First-principles data

crystal & symmetry & case & functional & remark & result \\
\hline
Zn-precovered Ir(111) (15.5 Zn per nm²) with adsorbed IrCl₃ & - & surface cell area 1.03 nm² & optB88-vdW//rev-vdW-DF2 & the same calculation in rev-vdW-DF2 missed its lab check on clean surfaces; it may split as it lands & adsorption energy (negative if bound) -3.77 eV; change in adsorption energy from the clean surface (positive if weaker) 0.80 eV \\
reaction NiCp(NO)* → Ni(cyclo[CCHCHCHCH])(NO)* + H* on Ni/Si-terminated NiSi(111) precovered with 2.6 H per nm² & - & 1.16 nm² cell & rev-vdW-DF2 & this method missed its lab check on clean surfaces' barriers; the layer rearranges into a higher form than its reference, and a lower one may exist & activation barrier from the adsorbed reactant 1.57 eV; energy of the transition state relative to the gas-phase reactant -0.71 eV; energy of the transition state less that on the clean surface, both relative to the gas 0.40 eV \\
regular O site near the interface between amorphous In$_3$GaZn$_2$O$_8$ and amorphous Al$_2$O$_3$ on top of it & - & 2.0 Å into the amorphous Al2O3 from interface 1, total charge +1, reaction: O-H → H on another O, sought towards the channel's middle & HSE06 & one path at one site in one model; not checked against measurements & forward barrier 1.14 eV; reverse barrier 1.49 eV; reaction energy (final less initial state) -0.35 eV \\
an NbOI2-type monolayer of TaOBrI (Br and I on alternate bridges, with the metals paired across Br) & - & relaxed from a polar start & r²SCAN & not checked against measurements; it has no polar well & lattice constant along the metal-oxygen chain axis 3.860 Å; lattice constant along the halogen-bridged axis 7.284 Å; thickness between its outer atomic planes 4.23 Å; metal dimerization (long minus short metal-metal distance across the halogen bridges) 1.333 Å \\
a perfect crystal of fcc Cu & - & pulled normal to (321) at 0 K with the lateral lattice held and no shear, in its smallest cell, which allows no slip, tension positive & r²SCAN & - & normal stress (at 18% strain) 21.2 GPa; normal stress (at 21% strain) 21.8 GPa; normal stress (at 24% strain) 22.2 GPa; normal stress (at 27% strain) 22.4 GPa; normal stress (at 27.75% strain) 22.4 GPa; normal stress (at 28.5% strain) 22.3 GPa \\
gaseous CoH(cod)⁺ & - & doublet, rearranged, cation of: (1,5-cyclooctadiene)hydridocobalt & ωB97X-D3(BJ) & a ground state's spin is unsure & Hirshfeld charge on the Co atom 0.47 e; Hirshfeld spin population on the Co atom 1.47 \\
alpha-As2Te3 & C2/m & Gd on As's site, on the 4i site with 3 Te neighbours at a mean 2.67 Å, in the growth that favours it most, with chemical potentials relative to the elements of -4.43 eV for Gd and 0 eV for As & r2SCAN+rVV10 with HSE06 band edges & a lower state may be missing; the guest's 4f shell is frozen; not checked against measurements & formation energy with Fermi level at valence band top (charge 0) 0.80 eV; formation energy with Fermi level in mid gap 0.80 eV \\
amorphous Ga-Zn-O with Ga:Zn = 5:1 & - & O atom (bonded to 3 Ga; 3.31 Å from the defect) at an O vacancy (charge 0; the missing O was bonded to 3 Ga and 1 Zn; nearest metals Ga at 1.4 Å, Ga at 1.8 Å, Zn at 2.6 Å, Ga at 2.8 Å and Ga at 3.5 Å) & LAK on r2SCAN geometries & such values missed their lab check; a learned potential made the glass; includes a lasting rearrangement of the glass & quadrupole coupling C_Q of ¹⁷O 4.60 MHz \\
MgO & Fm-3m & Hg on Mg's site, charge -1, spin 1/2, about Oh symmetry, nucleus: O with 5 Mg at 1.93 to 2.12 Å and 1 Hg at 2.36 Å, 2.36 Å from the atom with the most spin, mean of 6 alike & PBEsol on HSE06 geometries & - & isotropic ¹⁷O hyperfine coupling a -96.4 MHz; axial ¹⁷O hyperfine coupling b (A∥ = a + 2b) -10.8 MHz; quadrupole coupling eQVzz/h of ¹⁷O -0.15 MHz; net spin on the atom (in its Voronoi cell) 0.077 electrons \\
monoclinic zirconium dioxide & - & antimony-on-zirconium substitution, net spin 0 μB at charge +1 and 1 μB at charge 0 & HISS + one-dimensional multiphonon theory with HSE06 coupling & one charge is never the lowest (negative U); the carrier changes its orbital on the way; from an extrapolated curve; near or past the s-wave limit, so it only shows fast capture; such values missed their lab check badly, and real capture can be far faster & direct multiphonon capture cross-section at 300 K (electron capture at charge +1) 3.9e-13 cm² \\
zinc blende AlN co-doped with 4.17% Sr and 4.17% Zr on the cation sites & - & stress-free, one quasi-random Al44Sr2Zr2N48 cell & HSE06 on r2SCAN+rVV10 geometries & this method missed its lab check & theoretical band gap (counting any defect levels) 2.96 eV \\
RuAl & Pm-3m & La on Al's site, rich limits set by the pure elements or spontaneous vacancies, ignoring other compounds & RPBE on r2SCAN geometries & not checked against measurements & solution energy (Ru-rich, La from bulk La) 1.61 eV; solution energy (Al-rich, La from bulk La) 2.88 eV \\